DFT results

r2SCAN+rVV10 gives HBr/Y₂O₃(111) (bixbyite phase, coverage 1.5 nm⁻², clean starting surface) (surface area of 1.94 nm² per cell) (remark: from a provisional projection) an avg. ICOHP (O–Y back bonds, intact), before modification, surface O binding 1 added H of -4.43 eV and a mean ICOHP of the intact O–Y back bonds after modification, for surface O bonded to 1 added H of -2.66 eV.